| Crystal | Case | Method | Remark | Result |
|---|---|---|---|---|
| amorphous InGaZnO4 quenched at 270 K/ps | In atom (bonded to 5 O; 2.84 Å from the defect) at an O vacancy holding one H (charge +1; as H on metal; the missing O was bonded to 2 In, 1 Ga and 1 Zn; nearest metals Ga at 1.8 Å, Zn at 2.2 Å, In at 2.6 Å, In at 2.8 Å and Ga at 3.3 Å) | r2SCAN | such values missed their lab check, which had only other elements; a learned potential made the glass | ¹¹⁵In NQCC (C_Q) -319 MHz; quadrupolar asymmetry parameter ηQ 0.68 |
| a-HfO2 with an OH site density of 6.7 sites/nm² | tetrakis(tert-butoxo)hafnium adsorbed on a full inhibitor layer of trimethoxy(propyl)silane (bound by Si(nPr)(OMe)3 + H* → SiC5H13O2* + CH4O; 2.5 per nm²), less one molecule per cell,, 1.19 nm² cell, gas at 10 Pa | transition-state theory on rev-vdW-DF2//r2SCAN+rVV10 | not checked against measurements; crowded by its periodic images; one patch of a glass that a learned potential made; with estimated vibrations | log10(θ) at adsorption-desorption equilibrium for the intact molecule, 250 °C, reactions ignored -8.1 |
| hexagonal BN | C at the N position, at the measured lattice, charge 0, spin 1/2, about D3h symmetry, nucleus: N with 3 B at 1.45 Å, 3.61 Å from the atom with the most spin, mean of 6 alike | HSE06 | - | nitrogen-14 hyperfine interaction tensor eigenvalue closest to zero 0.10 MHz; intermediate-magnitude principal value of the ¹⁴N hyperfine tensor 0.11 MHz; ¹⁴N hyperfine A-tensor eigenvalue with the largest absolute value 1.17 MHz; core-polarization contribution to the ¹⁴N isotropic hyperfine coupling constant -0.25 MHz |
| reaction Mo(Cp)* → Mo* + (Cp)* on Mo(110) | - | RPBE//rev-vdW-DF2 | this method puts whole depositions too far uphill | ΔrE for separately adsorbed species -0.12 eV |
| Si(100)-(2×1) with one Cl on each dimer atom and adsorbed SiF2 | coverage 0.85 per nm², reacted: SiF2Cl (with Cl from the surface, on Si) | rev-vdW-DF2//r2SCAN+rVV10 | not checked against measurements; other products may be lower | reactive adsorption energy from the gas (negative if exothermic) -1.49 eV |
| complexation equilibrium [Co(H2O)6]²⁺ + C6H5O⁻ ⇌ [Co(C6H5O)(H2O)5]⁺ + H2O in water | ligand, in any protonation state: phenolate | ωB97M-V/C-PCM//B3LYP-D4 with no outer waters | the same calculation in ωB97M-V/SMD missed its lab check | lg K for complex formation at 25 °C 12.9 |
| gaseous MoCl5(NHtBu) | name: (tert-butylamido)pentachloromolybdenum | r2SCAN-D4//ωB97X-D3(BJ) | not checked against measurements; the neutral has a lower form | vertical ionization potential 9.39 eV; VEA 3.51 eV; adiabatic EA with the anion optimized to a complex of weakly interacting fragments 4.51 eV |
| Cl⁻ formation via the gas-phase ion-pair process TaCl + e → Cl⁻ + Ta⁺ + e | - | ωB97M-V//ωB97X-D3(BJ) | not checked against measurements; includes a large, rough spin-orbit shift; a ground state's spin is unsure; an atom's spin-orbit lowering may be too small | minimum energy thermochemically required for the reaction at 0 K 8.41 eV |
| the reaction H2* + O* → OH* + H* on Ru(0001) precovered with 11.8 O per nm² | 1.02 nm² cell | rev-vdW-DF2 | this method missed its lab check on clean surfaces' barriers; a stray imaginary mode, so a lower structure may lie near | reaction barrier referenced to the separately adsorbed reactants 0.87 eV |
| reaction Si(CH3)(OC(CF3)(CHC(CF3)(O)))* → hfac* + SiCH3* on Cu(111) | hfac: hexafluoroacetylacetonate | harmonic transition-state theory on optB88-vdW//rev-vdW-DF2 | the same calculation in rev-vdW-DF2 missed its lab check on barriers | log10 of the rate constant of the forward reaction in s⁻¹ at 200 °C 8.0; log10 of the rate constant of the forward reaction in s⁻¹ at 300 °C 9.0; log10 of the rate constant of the forward reaction in s⁻¹ at 400 °C 9.7; 300 °C reverse rate constant per site at unit coverages, log10(k/s⁻¹) 12.1 |
| ZrO2:Ti (6.25 cat%) in the monoclinic P21/c phase | clamped to the polar phase's (001) plane at +2% biaxial strain, in its own lowest orientation, one quasi-random Zr30Ti2O64 cell | r2SCAN+rVV10 | - | effective coordination number (ECN) of Ti 5.4; d_mean(Ti), bond length 1.990 angstrom; effective coordination number (ECN) of Zr 6.7; d_mean(Zr), bond length 2.137 angstrom; effective coordination number (ECN) of O 3.4; d_mean(O), bond length 2.130 angstrom |
| monoclinic polymorph of Hf0.25Zr0.75O2 (space group P21/c) | stress-free, one quasi-random Zr24Hf8O64 cell | r2SCAN | not checked against measurements | average high-frequency dielectric constant ε∞ 4.78 |
| a-Si3N4 with 4.3 NH2/nm² and 4.3 NH/nm² | reaction N-H* + HfCp2Me2 → N-Hf(C5H5)2Me* + CH4 (HfCp2Me2 = bis(cyclopentadienyl)dimethylhafnium), 1.16 nm² cell, gas at 10 Pa | transition-state theory on optB88-vdW//r2SCAN+rVV10 | r2SCAN+rVV10 missed its lab check on sticking probabilities; its edge-sharing tetrahedra may be unusually reactive; one patch of a glass that a learned potential made; the slab has a lower form | Arrhenius activation energy for reaction from the adsorbed state (250 °C) 0.88 eV; log k (base 10, k in s⁻¹) for the surface reaction from the adsorbed state at 250 °C 2.3; log10 of the rate constant of the reverse reaction in s⁻¹ at 250 °C -9.5; log10 of the reactive sticking probability at 250 °C -7.0 |
| TiN(001)/monoclinic HfO2(010)/TiN(001) capacitor | O atom (bonded to 2 Hf at 1.94 to 2.00 Å with an angle of 114°; 2.5 Å from the defect's centre; 4.5 Å into the monoclinic HfO2(010) from the electrode's outer plane) at an O vacancy (4.2 Å into the monoclinic HfO2(010) from the electrode's outer plane) in a stack | r2SCAN | one small model of the interface; the stack has a lower, rebuilt form; atoms move off their sites | Bader atomic charge QB(O) in the electronic ground state -1.26 e |
| amorphous In-Ga-Zn oxide (In:Ga:Zn = 2:1:1) | H on metal at an O vacancy holding one H (charge +1) | r2SCAN | such values missed their lab check, which had only other elements; a learned potential made the glass; some sites include a lasting rearrangement of the glass | ²H quadrupole coupling e²qQ/h (C_Q), average magnitude over 20 sites 0.052 MHz; unsigned quadrupolar coupling C_Q of the ²H nucleus, lowest value among 20 sites 0.021 MHz; maximum magnitude of the ²H quadrupolar coupling constant C_Q over 20 sites 0.084 MHz; 1σ width of the distribution of ²H quadrupolar coupling (C_Q) magnitudes over 20 sites 0.018 MHz; size of the quadrupole coupling C_Q of ²H (mean over the 3 sites where it's bonded to 1 Ga and 1 Zn) 0.067 MHz; size of the quadrupole coupling C_Q of ²H (mean over the 3 sites where it's bonded to 2 In) 0.044 MHz |
| vapor-phase conversion of GeCl4 and SiH(CH3)3 into GeHCl3 and SiCl(CH3)3 by exchange of ligands | - | ωB97M-V//ωB97X-D3(BJ) | - | Eckart-barrier tunneling enhancement factor at the highest saddle point at 100 °C 1; Eckart-barrier tunneling enhancement factor at the highest saddle point at 200 °C 1; Eckart-barrier tunneling enhancement factor at the highest saddle point at 300 °C 1; Eckart-barrier tunneling enhancement factor at the highest saddle point at 400 °C 1 |